First-principles data

Y$_{5}$HfP$_{6}$ (C2/m), (010) slab, slab thickness = 5.9 Å by DFT-PBEsol → DOS near E$_{F}$ (about ±0.2 eV) 0.401 states/eV per atom